DFT results

DFT-r2SCAN predicts that Ti5Sn2C3 (#166) has a λ_dip (reflectance) of 400 nm and a reflectance at the dip of 44 %.

DFT-r2SCAN gives TaMnIrAl (#216) an incompressibility of 253 GPa.